Calculated properties

DFT (r2SCAN) run on hexagonal ZrPd3 (20-21) in P63/mmc finished: surface energy = 1.92 J/m²
r2SCAN+rVV10 run on Gd3ZnO in Pm-3m, (111) surface finished: surface energy = 1.17 J/m²